Computed values

We ran CCSD(T)//PBE0-D3(BJ) on the gas-phase reaction AlMe2Et → AlHMe2 + C2H4 (remark: the same calculation in ωB97M-V missed its lab check) and found that its activation enthalpy at 298 K (one step) is 131.8 kJ/mol.

When the gas-phase reaction ZnHF → Zn + HF is calculated with ωB97M-V//PBE0-D3(BJ) (remark: not checked against measurements), the activation enthalpy at 298 K (one step) is 281.7 kJ/mol, the Gibbs energy of activation at 298 K and 1 bar (one step) is 276 kJ/mol, the Gibbs energy of activation at 500 K and 1 bar (one step) is 273 kJ/mol and the Gibbs energy of activation at 700 K and 1 bar (one step) is 270 kJ/mol.

We ran r2SCAN-D4//PBE0-D3(BJ) on the gas-phase reaction InMe2(dmp) + HF → InMe2F + NMe2Pr (dmp: 3-dimethylaminopropyl) (remark: not checked against measurements; the barrier from the reactants' complex may be much higher) and found that its activation enthalpy at 298 K (one step, from separated reactants) is 0.8 kJ/mol.

When the gas-phase reaction Zr(OMe)4 + H2S → Zr(OMe)3(SH) + MeOH is calculated with ωB97M(2)//PBE0-D3(BJ) (remark: not checked against measurements; the saddle lies below the separated products; the barrier from the reactants' complex may be much higher), the activation enthalpy at 298 K (one step, from separated reactants) is 13.4 kJ/mol.

We ran r2SCAN-D4//ωB97X-D3(BJ) on the addition reaction Rh(acac)(g) + NH3(g) → RhH(acac)(NH2)(g) (acac: acetylacetonate) (remark: the same calculation in ωB97M-V missed its lab check on activation energies; a ground state's spin is unsure) and found that its activation enthalpy at 298 K (from separated reactants, singlet path) is -53.7 kJ/mol.

We ran PW6B95-D3(BJ)//ωB97X-D3(BJ) on the gas-phase protolysis HfI4 + CH3OH → Hf(CH3O)I3 + HI (remark: the same calculation in ωB97M-V missed its lab check on activation energies) and found that its activation enthalpy at 298 K (from separated reactants, singlet path) is 4.7 kJ/mol.

When the gas-phase silylation reaction AlH(CH3)2 + Si2H6 → Al(SiH3)(CH3)2 + SiH4 is calculated with PBE0-D3(BJ)//ωB97X-D3(BJ) (remark: not checked against measurements), the activation enthalpy at 298 K (from separated reactants, singlet path) is 43.5 kJ/mol.

We ran r2SCAN-D4//ωB97X-D3(BJ) on the gas-phase silylation AlH(CH3)2 + SiH2Cl2 → AlH(SiHCl2)(CH3) + CH4 (remark: not checked against measurements) and found that its activation enthalpy at 298 K (from separated reactants, singlet path) is 97.5 kJ/mol.